Computed values

Li3AgPb2Te4 in P3m1; r²SCAN+rVV10; compression modulus 39 GPa
orthorhombic lithium magnesium germanate in Pmn2_1, orthorhombic; r2SCAN; compression modulus 91 GPa